Simulation summary

| Crystal | Symmetry | System | Theory | Remark | Result |
|---|---|---|---|---|---|
| Ni4GeSi | Pmn2_1 | under uniaxial strain of +2% in the [010] direction, other dimensions fixed | PET-MAD-S 1.6 (machine-learned potential) | - | energy relative to the unstrained cell 2.169 meV/atom; uniaxial stress, positive in tension 3.025 GPa |
| BaSb2 | P2_1/m | -3% axial strain in the [010] direction | PET-MAD-S 1.6 (machine-learned potential) | - | energy relative to the unstrained cell 4.348 meV/atom; uniaxial stress, positive in tension -1.304 GPa |
| Ni6GeSi | P4/mmm | -3% isotropic strain within the (001) plane | PET-OMAD-S (machine-learned potential) | - | energy relative to the unstrained cell 21.92 meV/atom; mean in-plane stress, positive in tension -11.70 GPa |
| B20 RuGe | P213 | -1% uniaxial strain along [110] | PET-MAD-S 1.6 (machine-learned potential) | - | energy relative to the unstrained cell 0.626 meV/atom; uniaxial stress, positive in tension -1.626 GPa |
| YBCO (YBa2Cu3O7) | - | +2% uniaxial strain along [100] | GGA-PBEsol | - | energy relative to the unstrained cell 1.976 meV/atom; uniaxial stress, positive in tension 2.783 GPa |
| Ti2NbMoS8 | C2/m | ε_biax = +1% in the (100) plane, all other strains zero | CHGNet 0.3.0 (machine-learned potential) | - | energy relative to the unstrained cell 1.321 meV/atom; mean in-plane stress, positive in tension 1.119 GPa |
| Tl2AgTiF6 | Fm-3m | ε_biax = +1.5% in the (001) plane, all other strains zero | GGA-PBE | - | energy relative to the unstrained cell -0.237 meV/atom; mean in-plane stress, positive in tension 0.617 GPa |
| Sr3GaNbO7 | I4mm | ε_biax = +2% in the (001) plane, all other strains zero | GGA-PBEsol | - | energy relative to the unstrained cell 10.54 meV/atom; mean in-plane stress, positive in tension 6.298 GPa |
| perovskite SrVO3 | - | +0.5% isotropic strain within the (111) plane | SevenNet-0 (machine-learned potential) | - | energy relative to the unstrained cell 0.438 meV/atom; mean in-plane stress, positive in tension 1.173 GPa |
| TiVN2 | Pmm2 | ε_biax = +2% in the (010) plane, all other strains zero | r²SCAN | doubtful | energy relative to the unstrained cell 17.05 meV/atom |
| HfSi2N4 | Cc | -1.2% uniaxial strain along [100] | GGA-PBE | - | energy relative to the unstrained cell 1.285 meV/atom; uniaxial stress, positive in tension -3.187 GPa |
| CdS | P6_3/mmc | +3% isotropic strain within the (11-20) plane | PET-OMat-S (machine-learned potential) | - | energy relative to the unstrained cell 11.21 meV/atom; mean in-plane stress, positive in tension 2.728 GPa |